Calculated properties

crystal; symmetry; system; functional; remark; highest stable charge [e]; lowest stable charge [e]
Al7BN8; Cm; Ca incorporated on the B sublattice, atomically ordered alloy; DFT-HSE06; "a further charge may be stable; not checked against measurements"; 1; -1